Calculated properties

vdW-DF2 gives LaSiO [R-3m] a directionally averaged hole effective mass (harmonic mean) of 1.069 m0.